- Lu2Te3 (Fddd), neutral Lu vacancy (site 2 of 2), 40-atom cell: r2SCAN+D3(BJ) (remark: doubtful) cell spin magnetic moment 0.201 μ_B, maximum site-projected spin moment 0.048 μ_B
- Ga4GeSb2Se (I-42m), Bi substituting for Sb, 1 in 10: r2SCAN+D3(BJ)-ATM substitutional energy 0.55 eV
- tetragonal ordered Ga₀.₂Al₀.₈N (I4̄): PBEsol+D3(BJ) (remark: doubtful: it includes the strain energy of another functional's geometry) enthalpy of formation -1.30 eV atom⁻¹
- orthorhombic Co-Pt-Ni compound CoPt₃Ni₂ (Cmmm), (010) surface, 5.7-Å-thick slab: DFT-r2SCAN (remark: doubtful: it includes the strain energy of another functional's geometry) surface energy γ 2.22 J/m^2
- Ca2Bi2Se5 (P-3m1): r2SCAN+D3(BJ) lattice constant a 4.159 Å, lattice constant c 16.62 Å
- rhombohedral C1 Hf2 Se1 (R3m): r2SCAN+SOC (remark: doubtful: it includes the strain energy of another functional's geometry) enthalpy of formation -1.31 eV atom⁻¹
- stishovite (SiO₂) (P4₂/mnm), H substituting for O (H_O), with 6.25% hydrogen: DFT-r2SCAN (remark: doubtful) calculated energy gap between occupied and unoccupied states 0.934 eV
- tetragonal ordered In₀.₂₅Ga₀.₂₅Al₀.₅N (I4̄2m), Si substituting for Al (Si_Al), 1/8 substitution: DFT-PBEsol substitutional energy 1.59 eV
- cubic Sc-Ta-Ru-Ir compound ScTaRuIr (F4̄3m), Zr substituting for Ta (Zr_Ta), 1/8 substitution: DFT-HSE06 substitutional energy -1.15 eV
- monoclinic Zn-Ga-Al compound Zn₂Ga₂Al₃ (C2/m), (100) surface, 11.4-Å-thick slab: DFT-r2SCAN average nearest-neighbor distance 2.697 Å, slab thickness d between the centres of the outermost atoms 10.73 Å, shortest interatomic contact 2.686 Å
- Mn2Ga2Ge (P-3m1): DFT-HSE06 DOS within ~0.4 eV of EF 0.493 states/eV per atom, spin polarisation near the Fermi level -38.55 %, maximum site-projected spin moment 3.621 μ_B
- L12 Pt₃Sn, (311) surface, 6.0-Å-thick slab: DFT-HSE06 (remark: doubtful: it includes the strain energy of another functional's geometry) surface energy γ 1.71 J/m^2
- rhombohedral ordered Ga₀.₅Al₀.₅P₀.₁₂₅As₀.₈₇₅ (R3), Sn substituting for Al (Sn_Al) (site 2 of 2), 1/8 substitution: DFT (LDA) (remark: doubtful: it includes the strain energy of another functional's geometry) substitutional energy 1.10 eV
- triclinic Fe2 La1 O12 Sr3 Ta2 (P1): SOGGA DOS within ~0.4 eV of EF 0.277 states/eV per atom, spin polarisation near the Fermi level -99.21 %, maximum site-projected spin moment 3.807 μ_B
- tetragonal Mn-Ru-Al compound MnRu₂Al₅ (I4/mmm): DFT-r2SCAN DOS within ~0.4 eV of EF 0.328 states/eV per atom, spin polarisation near the Fermi level -29.39 %, maximum site-projected spin moment 2.231 μ_B
- trigonal Fe-Al-Ga compound Fe₉Al₂Ga (P3̄m1): DFT-PBEsol calculated band-gap energy 0.00 eV